{"compound": "Ga2AlP3", "space_group": "C222", "system": "-3% biaxial strain in the (010) plane", "method": "GFN1-xTB (tight binding)", "volume per atom [Å3/atom]": 21.4}
{"compound": "monoclinic Cu4In3GaO8", "space_group": "P2/m", "system": "uniaxial strain ∥ [100]: +3%, transverse dimensions constant", "method": "hybrid DFT (HSE06)", "calculated bandgap [eV]": 1.64}